* NiCu12Ga3 (Im-3m, No. 229): r2SCAN-L cell volume per atom 12.1 Å³/atom
* Cu3Be4Al5O16 (P-1, No. 2): r2SCAN+U (remark: the magnetic order is undecided) largest local moment 1.01 μ_B, saturation magnetization 0.10 T, FM stabilisation energy against the most favourable competing order -1 meV per magnetic atom
* Li2BaMgTe3 (C2/m): DFT (r2SCAN) K0 26 GPa
* Sr4PdCd3 (P4/mmm, No. 123): r2SCAN+rVV10 formation enthalpy -0.36 eV atom⁻¹